DFT results

Compound, Symmetry, System, Functional, Remark, Result
an isolated pair of neutral Li and Sc atoms, -, "lowest electronic state found, positive if the Sc end is positive", scalar-relativistic r²SCAN, -, dipole moment μ at an interatomic distance of 0.07 Å 1.55 D; dipole moment μ at an interatomic distance of 0.1 Å 1.47 D; dipole moment μ at an interatomic distance of 0.125 Å 1.42 D; dipole moment μ at an interatomic distance of 0.15 Å 1.35 D; dipole moment μ at an interatomic distance of 0.2 Å 0.66 D; dipole moment μ at an interatomic distance of 0.25 Å 0.54 D
an isolated pair of neutral Ni and Zn atoms, -, "lowest electronic state found, head-on collision, by centre-of-mass energy", scalar-relativistic r²SCAN, not checked against measurements, classical turning point at 1000 eV 0.538 Å; classical turning point at 3000 eV 0.3833 Å
"AlN in the flat-layer P6_3/mmc-type hexagonal structure (planarity imposed), with Mg on 16.7% and Si on 16.7% of cation sites", -, "zero stress, one Al32Mg8Si8N48 special quasirandom structure (SQS)", r²SCAN, not checked against measurements, cell parameter a 3.306 Å; lattice constant c 4.149 Å
gas-phase ligand exchange Cu(iPr-amd) + BH3 → CuH + BH2N(C(CH3)(NCH(CH3)2))(CH(CH3)2), -, "iPr-amd: N,N'-diisopropylacetamidinate", r²SCAN-D4//ωB97X-D3(BJ), not checked against measurements, enthalpy of reaction at 298 K -101.2 kJ/mol
non-crystalline In–Ga–Zn oxide with [In]:[Ga]:[Zn] = 3:2:1, -, "In atom (neighbours O at 2.08, 2.14, 2.16, 2.16 and 2.25 Å; nearest metal Zn at 3.07 Å; 4.17 Å from the defect) at an O vacancy holding one H (charge 0; as H on metal; the missing O was bonded to 1 In, 1 Ga and 1 Zn; nearest metals Zn at 1.9 Å, Ga at 1.9 Å, In at 2.2 Å, Ga at 3.3 Å and Ga at 3.8 Å)", r²SCAN, a learned potential made the glass; this form is never the stable one in HSE06, s-channel spin population in the atom's projector augmented-wave sphere 0.004 electrons; on-site p spin magnetisation within the PAW radius 0.002 electrons; d component of the site-projected spin magnetisation (PAW sphere) 0.001 electrons
"hydrogen-passivated (2×1) reconstruction of the silicon (001) surface, outside the reaction site", -, "reaction Si3H8(g) → Si2H5* + SiH3* (dissociative adsorption) at the two atoms of one dimer (bare Ge and bare Ge), lateral cell area of 2.36 nm²", transition-state theory on ωB97M-V//r²SCAN+rVV10, r2SCAN+rVV10 missed its lab check on barriers, "log10(rate/s⁻¹) per free site from the gas at 1 Torr, 400 °C 1.8; log10(rate/s⁻¹) per free site from the gas at 1 Torr, 600 °C 1.5; log10(rate/s⁻¹) per free site from the gas at 1 Torr, 800 °C 1.3; log10(rate/s⁻¹) per free site from the gas at 1 Torr, 1000 °C 1.3; log10 of the rate constant in s⁻¹ from the adsorbed state at 400 °C 8.5; log10 of the rate constant in s⁻¹ from the adsorbed state at 600 °C 9.2"
Hf0.5Zr0.5O2 (polar orthorhombic Pca2₁) doped with Ca on 3.12% of the cation sublattice and charge-balanced by vacancies on 1.56% of O sites, -, "coherent with the (111) plane of the polar phase at 0% biaxial strain, in its own most stable orientation, one SQS supercell (Zr16Hf15CaO63)", r²SCAN, not checked against measurements, pseudocubic short-axis length 5.060 Å; intermediate edge length of the pseudocubic cell 5.098 Å; longest pseudocubic lattice parameter 5.267 Å
dissociation of adsorbed N2H4 into 2 adsorbed NH2 on Mo(110) at a Cl precoverage of 8.9 nm⁻², -, lateral cell area: 1.12 nm², RPBE//rev-vdW-DF2, "not checked against measurements; the layer rearranges into a higher form than its reference, and a lower one may exist", ΔE_rxn (species adsorbed separately) -1.66 eV
a parallel bilayer of MoSe2 in AbA AbA stacking, -, "under a vertical pressure of 1 GPa, sites lettered from the bottom, anions in capitals", rev-vdW-DF2, not checked against measurements; sensitive to the choice of valence shells, stacking energy (enthalpy) relative to AbA BcB 112.67 meV per unit cell; van der Waals gap (distance between facing atomic planes) 3.645 Å
3C-SiC, F-43m, "Sb-on-Si substitution, charge state +1, free-carrier scattering neglected", PBEsol (partly with r²SCAN force constants) + T-matrix and Boltzmann transport, "the same calculation in r2SCAN missed its lab check on dopants that give free carriers; the defect's scattering is probably a little low; may not be converged in the phonon mesh; from a small supercell, whose images affect the defect strongly", n_defect for a 10% reduction in κ_L at 300 K 1.6e+18 cm⁻³; n_defect for a 50% reduction in κ_L at 300 K 5.1e+19 cm⁻³
Zn substituting for Si at the (112)[1-10] symmetric tilt grain boundary in C11b MoSi2, -, 1.22 solute atoms per nm², LAK + Landauer transport, "the same calculation in r2SCAN missed its lab check on pure metals' clean boundaries; may not be converged; sensitive to the cell, as the crystal has few channels", impurity-induced excess boundary resistance (resistance × area) 14.9 fΩ m²; specific resistance 31.3 fΩ m²; electron reflection coefficient R (mean) 78.5 %; G/A (Landauer) 0.02505 ×10¹⁵ S/m²
"slab model of the tetragonal ZrO2 (001) surface (P42/nmc, free-standing, 6 cation layers)", -, "orientation referred to a 3.6 Å × 3.6 Å × 5.2 Å cell, in-plane strain ε_xx = ε_yy = -3%, uncovered faces", LDA on r²SCAN+rVV10 geometries, not checked against measurements, "surface energy (mean of both faces, relative to the equally strained crystal) 1.6 J m-2; E_rel (ref. bulk m-phase, P21/c, at zero strain) 510.6 meV per cation; energy of the corresponding bulk at the same strain with respect to unstrained monoclinic (P21/c) bulk 98.4 meV per cation; abs(E_vac(top face) − E_vac(bottom face)) 0.00 eV"